C35H24N2O14Rh2 (P-1, triclinic) / r2SCAN+rVV10 / formation enthalpy -0.36 eV per atom
Ti5VZn4 (P4/mmm, tetragonal) / r2SCAN meta-GGA / formation enthalpy -0.20 eV per atom
LiRuO2 (Pnnm) / r2SCAN meta-GGA / formation enthalpy -1.42 eV per atom
TiNb2Pd8 (C2/m, monoclinic) / r2SCAN meta-GGA / formation enthalpy -0.44 eV per atom
CaSc2Ga9 (P4/mmm, tetragonal) / r2SCAN meta-GGA / formation enthalpy -0.43 eV per atom
CoRhP (P4/nmm, tetragonal) / r2SCAN meta-GGA / formation enthalpy -0.60 eV per atom
Cs6WAs4 (P63mc, hexagonal) / r2SCAN+rVV10 / formation enthalpy -0.57 eV per atom
Cs2SrCuCl6 (I4/mmm, tetragonal) / r2SCAN+rVV10 / formation enthalpy -2.06 eV per atom
conichalcite CaCu(AsO4)(OH) / r2SCAN+U / formation enthalpy -1.85 eV per atom
Na2AgYF6 (P21/c, monoclinic) / r2SCAN meta-GGA / formation enthalpy -3.14 eV per atom
Cs4Pu3O10 (P-1) / r2SCAN+U / formation enthalpy -2.56 eV per atom
CaIrZnAl (C2/m, monoclinic) / r2SCAN meta-GGA / formation enthalpy -0.59 eV per atom